DFT results

Q: What does PBEsol on r²SCAN geometries give for Ti_i diffusion in TaB2 (tantalum diboride) (P6/mmm, hexagonal) (remark: not checked against measurements)?
A: The migration barrier (within the (001) plane) is 1.67 eV, the migration barrier (in all three dimensions) is 1.82 eV, the solution energy at the highest saddle (against bulk Ti) is 10.99 eV, the energy of the true interstitial above the lowest form, where it takes a host atom's site is 0.60 eV and the migration barrier as a true interstitial, never resting on a host atom's site is 1.07 eV.